1. titanium trisulphide (Cmcm), nanosheet, 1 layer thick: r²SCAN+D3(BJ) reciprocal of the direction-averaged inverse hole effective mass 0.471 m₀
2. Li2PbS2Se (Cmc21): HSE06 hybrid DFT reciprocal of the direction-averaged inverse hole effective mass 0.751 m₀
3. Sr2CaV2O8 (Cm): HSE06 hybrid DFT (remark: doubtful: two programs disagree under PBEsol) reciprocal of the direction-averaged inverse hole effective mass 2.458 m₀
4. Ag6NbSbSe6Te2 (R3m): r2SCAN meta-GGA reciprocal of the direction-averaged inverse hole effective mass 0.702 m₀, mixing enthalpy with respect to R3m Ag3NbSe3Te and R3m Ag3SbSe3Te -2.934 meV per atom
5. Ag3AsO3 (R3c): r²SCAN+D4 reciprocal of the direction-averaged inverse hole effective mass 1.085 m₀
6. HgGaTeI (P3m1), nanosheet, thickness of 3 layers: optB88-vdW reciprocal of the direction-averaged inverse hole effective mass 3.479 m₀
7. Sn3Pt2S10 (C2/m), nanosheet, thickness of 2 layers: DFT-LDA reciprocal of the direction-averaged inverse hole effective mass 1.218 m₀
8. Sr2MgBi2 (Cmc21): r²SCAN+SOC reciprocal of the direction-averaged inverse hole effective mass 0.125 m₀
9. TiIrZnGa (F-43m): MS-PBEl reciprocal of the direction-averaged inverse hole effective mass 0.443 m₀
10. Hg2Zn8S2Te5Se3 (C2): r2SCAN meta-GGA reciprocal of the direction-averaged inverse hole effective mass 0.241 m₀, median of the optical transition energies 4.889 eV, mixing enthalpy with respect to I-4m2 HgZn4SSe4 and I-4m2 HgZn4STe4 12.61 meV per atom
11. germanous oxide (Imm2), nanosheet, thickness of 4 layers: rVV10 reciprocal of the direction-averaged inverse hole effective mass 2.211 m₀
12. InSnBr3 (R-3): PBEsol+SOC reciprocal of the direction-averaged inverse hole effective mass 0.564 m₀
13. NaMg2AlSe4 (I-42m): SOGGA (remark: doubtful) reciprocal of the direction-averaged inverse hole effective mass 1.572 m₀
14. ordered SiSe0.25S0.75 (P1): r²SCAN+rVV10 reciprocal of the direction-averaged inverse hole effective mass 0.561 m₀, mixing enthalpy with respect to Cmc21 SiSe and Cmc21 SiS 3.116 meV per atom
15. Sr2InGa3O8 (R-3m): r²SCAN+D3(BJ)-ATM reciprocal of the direction-averaged inverse hole effective mass 3.889 m₀, highest phonon frequency at q = 0 for the cell used in the calculation 683.6 cm^-1, mixing enthalpy with respect to Fd-3m SrIn2O4 and Fd-3m SrGa2O4 4.299 meV per atom
16. Hf2N2Se (Immm): DFT-LDA reciprocal of the direction-averaged inverse hole effective mass 0.277 m₀